polar orthorhombic (Pca21) Hf0.75Zr0.25O2 with Ti on 3.12% of the cation sites, stress-free, one quasi-random Hf23Zr8TiO64 cell, single domain, axis 1 the long one and 3 along the polarization as counted from fluorite by DFT-LDA (remark: not checked against measurements) → d33 -2.7 pm/V, d31 -1.7 pm/V, d32 -2.1 pm/V, d15 -2.2 pm/V, d24 8.2 pm/V, effective piezoelectric coefficient d33,f of a clamped film along c -4.00 pm/V
amorphous indium-zinc oxide (5:1 In:Zn), O atom (neighbours In at 2.05 Å (which has 5 O), In at 2.06 Å (5 O), In at 2.14 Å (5 O)), pristine structure from quench run 2, 1 eV line broadening, absolute energy scale set by the measured peak of ZnO by r2SCAN with half a core hole (remark: not checked against measurements; a learned potential made the glass) → O K-edge absorption intensity at the top of peak 1 of 5 (as a cross section) 0.93 Mb, O K-edge XAS peak cross-section (peak 2 of 5) 0.81 Mb, O K-edge absorption cross section at the 3rd of 5 peaks 0.73 Mb, σ_peak (O K-edge, peak 4 of 5) 0.70 Mb, σ_peak (O K-edge, peak 5 of 5) 0.44 Mb
clean Ta(110), surface Ta atom (bonded to 10 Ta, and to 2 O of the adsorbate; level with the adsorbate-free surface's top heavy atom) beside intact adsorbed hexafluoroacetylacetone (enol), at a coverage of 0.81/nm² by r2SCAN+rVV10 → smallest bonded Ta–Ta distance 2.74 Å, longest Ta–Ta bond length 3.58 Å, shortest Ta–O bond length to the adsorbate 2.13 Å, longest surface–adsorbate Ta–O bond 2.30 Å
reaction Si2Cl6* → 2 SiCl3* on Si-terminated PtSi(011) (axes b < a < c) precovered with 5.7 Cl per nm², surface cell area 1.58 nm² by harmonic transition-state theory on optB88-vdW//rev-vdW-DF2 (remark: the same calculation in rev-vdW-DF2 missed its lab check on clean surfaces' barriers; the surface itself rearranges; the layer rearranges into a higher form than its reference, and a lower one may exist; a lower path, on which other bonds change too, may exist; may be too fast, as any rise to the separated fragments isn't counted) → log₁₀ of the forward rate constant k_f (s⁻¹) at 200 °C -28.2, log₁₀ of the forward rate constant k_f (s⁻¹) at 300 °C -21.3, log₁₀ of the forward rate constant k_f (s⁻¹) at 400 °C -16.4
third intermediate in the aqueous cleavage of the Si-N bond of Si(NH2)2(OH)-NHSiH3 (a cluster model of silicon nitride) by water, 6 further explicit waters, in pure water, associative path; at this point: adduct by ωB97M-V/SMD//B3LYP-D4 → Si(central)–N(leaving) Wiberg index 0.75, IAO charge on the central Si atom 1.76 e, IAO partial charge of the leaving nitrogen atom -1.18 e
a-InGaZnO (In:Ga:Zn = 5:1:6), Zn atom (bonded to 4 O at 1.92 to 2.03 Å) (the lower in coupling of 2 such), defect-free quenched configuration #6 by HSE06 on r2SCAN geometries (remark: such values missed their lab check; a learned potential made the glass) → ⁶⁷Zn NQCC (C_Q) -21.0 MHz
clean Ru(0001), C atom (bonded to 2 H, N and C; one of 2 alike) of intact adsorbed HNEt2, at a coverage of 0.99/nm² by r2SCAN+rVV10 → length of the shortest carbon–hydrogen bond 1.09 Å, d_max(C–H) 1.10 Å, bond length d(C-N) 1.48 Å, length of the C–C bond 1.52 Å, vertical offset Δz from the highest non-H atom of the pre-adsorption surface 2.9 Å
wet chemical oxidation of the Si-Si bond in silicon (cluster model SiH2(SiH3)-SiH3) by aqueous HO2⁻, explicit solvation by 2 extra waters, 1 molar etchant, oxidation in more than one elementary step by DLPNO-CCSD(T)/CBS//B3LYP-D4 plus ωB97M-V/SMD solvation (remark: this method missed its lab check) → free energy of activation ΔG_act (25 °C, max. rise from reactants or any prior minimum) 49.3 kJ/mol, log₁₀(k_TST/s⁻¹) per bond (25 °C, [etchant] = 1 M) 4.2
the aqueous cleavage of the Si-O bond of Si(OSiH3)F2-OSiH3 (a cluster model of SiO2) by acid hydrolysis with H3O⁺, 1 further explicit water, etchant at 1 mol/L, associative path by ωB97M-V/SMD//B3LYP-D4 (remark: this method missed its lab check; in ωB97M-V/SMD it lies below a neighboring minimum, so is no barrier from that side; with so few waters the separated reactants lie too high, so the etchant seems too reactive) → ΔG of TS1 for Si-O bond formation at 25 °C with respect to the separate reactants 83.2 kJ/mol
GeSe in the amorphous state, reaction Ge-Ge + H2 → Ge-H + H-Ge of one molecule with one Ge-Ge bond, at one 2.52 Å bond picked as typical, with the attacked Ge bonded to 4 Ge, and the leaving Ge to 2 Se and 2 Ge at angles of 85°, 114° and 120° to the bond by PBE0-D3(BJ) on r2SCAN+rVV10 geometries (remark: a learned potential made the glass) → calculated electronic gap of the cell at k = 0 before the gas molecule enters 1.97 eV, calculated band gap E_g of the simulation cell (Γ point, pre-reactive complex) 1.98 eV, calculated Γ-point band gap of the product supercell 2.02 eV
wurtzite AlN with Mg on 25% of the cation sites and Hf on 25% of the cation sites, with the dopants filling adjacent basal planes in turn, stress-free, Al24Mg12Hf12N48 cell, single domain by GGA-PBEsol (remark: not checked against measurements) → elastic modulus C11 261 GPa, elastic modulus C12 109 GPa, elastic modulus C13 117 GPa, elastic modulus C33 223 GPa, elastic modulus C44 62 GPa
reaction Al(C2H5)3* → Al(C2H5)2* + C2H5* on Al/Ni-terminated NiAl(110) precovered with 3.0 Me-amd per nm², 1.64 nm² cell, Me-amd: N,N'-dimethylacetamidinate by r2SCAN+rVV10//rev-vdW-DF2 (remark: the same calculation in rev-vdW-DF2 missed its lab check on clean surfaces' barriers; the barrier may be too high, as the path starts above the reactants' lowest state) → transition-state energy relative to the adsorbed reactant 1.34 eV, transition-state energy referenced to the vapour-phase reactant 0.73 eV
α-cristobalite SiO2(101) with a single-silanol density of 4.9 nm⁻², band of the Hf-O stretch of OH bonded to Hf and In (one mode per cell) at the reacting site after the step Hf-O-H* + InMe3 → Hf-O-InMe2* + CH4 (earlier: HfCl4 binds at O-H and loses Cl as HCl, then H2O replaces the grafted group's Cl with OH, releasing HCl (three times)), cell area 1.6 nm² by r2SCAN+rVV10 (remark: the product may have lower forms) → ⟨d⟩ of the stretching bonds 2.025 Å, Cartesian spring constant between the bonded atoms along the internuclear axis 14.6 eV/Å²
amorphous gallium-zinc oxide (1:5 Ga:Zn), O atom (bonded to 1 Ga and 3 Zn; 2.86 Å from the defect) at an O vacancy holding one H (charge +1; as H on metal; the missing O was bonded to 4 Zn; nearest metals Zn at 1.9 Å, Zn at 2.0 Å, Zn at 2.0 Å, Zn at 2.4 Å and Zn at 3.1 Å) by r²SCAN (remark: such values missed their lab check; a learned potential made the glass) → C_Q(¹⁷O) 3.30 MHz, asymmetry parameter η of the electric field gradient tensor 0.44
cubic WN (tungsten mononitride) (#221), potassium interstitial by r²SCAN (remark: not checked against measurements) → heat of solution of K from bulk potassium 6.45 eV
zinc-blende GaAs (F-43m), O on As's site next to Te on As's site, charge +1, spin 1/2, about C1 symmetry, nucleus: As with 4 Ga at 2.42 to 2.46 Å, 2.46 Å from the atom with the most spin by PBEsol on HSE06 geometries (remark: this charge is never the stable one; the isotropic part lacks core polarization; in a test radical the isotropic part was over 25% off the all-electron value) → isotropic hyperfine coupling to arsenic-75 40.4 MHz, axial hyperfine interaction parameter b for ⁷⁵As (where A∥ = a + 2b) 14.0 MHz
ZrO2 in the tetragonal P42/nmc phase with 3.12% silicon and 3.12% titanium substitution on the cation sublattice, zero external stress, random alloy modelled by one Zr30SiTiO64 SQS by r2SCAN+rVV10 → mass per unit volume 5.949 g cm⁻³, effective polar phonon frequency 221 cm⁻¹
the reaction CH3OH* → CH3O* + H* on Mo(321) precovered with 6.3 I per nm², 1.11 nm² cell by optB88-vdW//rev-vdW-DF2 (remark: not checked against measurements) → reaction energy relative to isolated adsorbed species, without coadsorbate interactions -1.20 eV
aqueous complexation of [Hg(C2H3N3)(H2O)5]²⁺ by C2H3N3 yielding [Hg(C2H3N3)2(H2O)3]²⁺ + 2 H2O, ligand, in any protonation state: 1,2,4-triazole by ωB97M-V/C-PCM//B3LYP-D4 with no outer waters (remark: the same calculation in ωB97M-V/SMD missed its lab check; a structure keeps a stray imaginary mode) → log10 K_assoc at T = 25 °C 5.7
4H-carborundum, boron–gallium complex (B_C–Ga_Si), lowest formation energy configuration for each q by HSE (remark: not checked against measurements) → change in defect formation energy at -1.5% volumetric strain under hydrostatic deformation, charge state 0 197 meV, change in defect formation energy at +1.5% volumetric strain under hydrostatic deformation, charge state 0 -196 meV, change in defect formation energy at -2% biaxial strain in the (001) plane for charge state 0 327 meV, change in defect formation energy at +2% biaxial strain in the (001) plane for charge state 0 -410 meV, formation energy at -1% strain under [100] uniaxial stress relative to the unstrained crystal, charge state 0, energetically most favourable orientation 18 meV, formation energy at +1% strain under [100] uniaxial stress relative to the unstrained crystal, charge state 0, energetically most favourable orientation -146 meV
amorphous In-Ga-Zn oxide (In:Ga:Zn = 4:2:3), O atom (bonded to 2 In and 2 Zn; 3.19 Å from the defect) at an O vacancy (charge 0; the missing O was bonded to 1 In, 1 Ga and 1 Zn; nearest metals Ga at 1.7 Å, Zn at 1.9 Å, In at 2.4 Å, Zn at 3.0 Å and Zn at 3.5 Å) by HSE06 on r2SCAN geometries (remark: such values missed their lab check; a learned potential made the glass) → C_Q(¹⁷O) -2.74 MHz
Os2Al3 (I4/mmm), free-standing 1.18 nm diameter [110] nanowire, 35 atoms per repeat, as Al21Os14 by PBEsol on rescaled r2SCAN geometries (remark: not checked against measurements; partly reconstructed from the ideal cut) → energy ΔE above the bulk crystalline phase (T = 0 K) 0.752 eV per atom, (E − E_bulk)/A at 0 K (A the nominal surface area) 2.60 J m⁻²
orthorhombic HfO2 (hafnium dioxide) (#29), tungsten incorporated on the hafnium sublattice, charge -3, spin 1/2, about C1 symmetry, nucleus: O with 3 Hf at 2.03 to 2.15 Å, 3.11 Å from the atom with the most spin by r2SCAN on HSE06 geometries (remark: the electron may be partly the host's own) → ¹⁷O quadrupolar coupling constant C_Q 1.81 MHz, Voronoi spin population of the atom 0.032 electrons
O atom in an interstitial position near the boundary between monoclinic HfO2(001) and amorphous SiO2, 5.1 Å into the monoclinic HfO2 from interface 2, bonded to 3 Hf + 1 O at charge +2, bonded to 3 Hf at charge -2, Fermi level at the VBM of monoclinic HfO2, against O2 molecules by HSE (remark: one site in one model; not converged with the cell's size; not checked against measurements) → formation energy (q = +2) -0.56 eV
cubic Ag (metallic silver) (#225), substitutional Rh (Ag site) at the 1/2⟨110⟩ dislocation of edge character, Burgers vector b = 1/2⟨110⟩, ξ = ⟨112⟩, glide on (111), linear defect density of 1 per 9.9 Å by GGA-PBEsol (remark: the same calculation in r2SCAN missed its lab check) → E_b to the dislocation, positive if attractive 0.06 eV
amorphous WSi2 with one added Be atom, initially placed in the largest voids and relaxed, averaged over sites by PBEsol on r2SCAN geometries (remark: the same calculation in r2SCAN missed its lab check; a learned potential made the glass; the glass settled further at some sites; single hops understate the barrier to diffusion) → minimum single-hop barrier 0.69 eV, solution energy at the transition state of the lowest-barrier hop (bulk Be reference) 0.56 eV
amorphous In-Zn oxide (In:Zn = 1:2), O atom (bonded to 2 In and 2 Zn; 3.00 Å from the defect) at interstitial H (charge -1; as H on metal; nearest metals Zn at 1.7 Å, Zn at 1.8 Å, In at 2.9 Å, Zn at 3.0 Å and Zn at 3.2 Å) by HSE06 on r2SCAN geometries (remark: such values missed their lab check; a learned potential made the glass; usually not the lowest form at this charge) → C_Q(¹⁷O) 2.39 MHz
NH-terminated TiN(111) (1 ML of NH on the sites of the next N layer), F atom (in F5W; bonded to W; accepting 2 H bonds from N; one of 4 alike) of the adsorbed product of the step N-H* + WF6 → N-WF5* + HF, at a coverage of 1.08/nm² by RPBE ΔSCF on r2SCAN+rVV10 geometries (remark: its lab check passed, but had no case like this; an idealized termination; the product may have lower forms) → BE(F 1s) relative to the Fermi edge with single-line experimental calibration 684.88 eV
C on O's site with added H near the interface of amorphous SiO2 on β-Ga2O3(-201), interface 1, 3.2 Å deep in β-Ga2O3 by HSE (remark: one site in one model; this method missed its lab check) → isotropic C-13 hyperfine coupling of the atom with the most spin at charge state 0 41.8 MHz
clean rutile TiO2(110) surface, Cl atom (in ClMoO2; bonded to Mo) of reacted MoO2Cl2 (split into ClMoO2 (on O and Ti) and Cl (on Ti)), at a coverage of 0.87/nm² by r2SCAN+rVV10 (remark: other products may be lower) → bond length d(Cl-Mo) 2.24 Å, vertical offset Δz from the highest non-H atom of the pre-adsorption surface 2.8 Å
c-elemental silicon, vacancy–lithium complex (V_Si–Li_i), defect charge +1, total spin 1, approximate point group C3v by HSE → integrated spin density summed over all Li sites 0.32 electrons, integrated spin density summed over all Si sites 1.68 electrons
gas-phase reaction [IrCl(CO)2]2 → 2 IrCl(CO)2 by a collision-limit estimate on PBE0-D3(BJ) (remark: not checked against measurements) → common logarithm of an upper bound on the high-pressure-limit rate constant in s⁻¹ at 200 °C -5.7, common logarithm of an upper bound on the high-pressure-limit rate constant in s⁻¹ at 300 °C -1.2, common logarithm of an upper bound on the high-pressure-limit rate constant in s⁻¹ at 400 °C 1.8